Simulation summary

| formula | space group | case | method | result |
|---|---|---|---|---|
| Ti6NbCN6 | R3m | - | isotropic Eliashberg theory in PBEsol | isotropic Eliashberg T_c 10.7 K |
| potassium triiodomercurate(II) | No. 33 | - | r²SCAN+rVV10 | heat of formation -0.88 eV atom⁻¹ |
| Nb₃O₇F | No. 59 | wavelength: 193 | HSE06 with independent particles, at long wavelengths | n(0) (HSE06, IPA) 2.10; long-wavelength birefringence in the independent-particle approximation with HSE06 bands 0.209 |
| magnesium telluride | No. 225 | temperature: 600, bands: hse06, carriers: electrons, doping: 19 | phonons at Γ and the response to a field (r²SCAN+rVV10) | static permittivity entered in the AMSET transport calculation 21.6; effective polar phonon energy 32 meV |
| Mg4B2O3 | P-3m1 | - | r2SCAN | elastic shear modulus 121 GPa; Young's modulus 290 GPa |
| CaPb₃Te₄ | No. 221 | temperature: 600, bands: hse06, carriers: holes, doping: 19 | phonons at Γ and the response to a field (r²SCAN+rVV10) | static permittivity entered in the AMSET transport calculation 126.3; effective polar phonon energy 14 meV |
| Na₂CaNb₄O₈ | No. 13 | - | HSE06 | heat of formation -2.53 eV atom⁻¹ |
| CsMnCrF₇ | No. 5 | - | r²SCAN+U | theoretical band-gap energy 1.90 eV |